Simulation summary

Crystal  Case  Method  Remark  ¹⁷O C_Q [MHz]
a-InGaZnO₄ obtained at a quenching rate of 3 K ps⁻¹  O atom (bonded to 2 In and 1 Ga; 2.82 Å from the defect) at an O vacancy holding one H (charge -1; as H on metal; the missing O was bonded to 1 Ga and 2 Zn; nearest metals Ga at 1.8 Å, Zn at 2.0 Å, Zn at 2.7 Å, Ga at 3.0 Å and Ga at 3.3 Å)  HSE06 on r2SCAN geometries  such values missed their lab check; a learned potential made the glass; metals trap two of the electrons, and in HSE06 such forms are almost never as stable as charge +1; includes a lasting rearrangement of the glass  5.79